formula, method, result
Ca2V2O7(101)/Rb2PbCl6(100), r²SCAN+rVV10, work of interfacial separation 0.64 J/m^2; shortest interatomic distance across the interface 2.71 Å; interface dipole potential step ΔV 0.57 eV
Ni3Sn4(20-1)/Ni3N(10-11), r²SCAN+rVV10, work of interfacial separation 3.36 J/m^2; shortest interatomic distance across the interface 2.29 Å; contact potential difference Φ(Ni3Sn4) − Φ(Ni3N) -0.03 eV